Simulation summary

compound & space group & case & functional & calculated E_gap [eV] \\
\hline
V5Se2 & I4/mmm & +1.5% [100]/[001] shear strain & vdW-DF & 0.00 \\
CaLaLiIn & P42/mmc & - & r2SCAN & 0.00 \\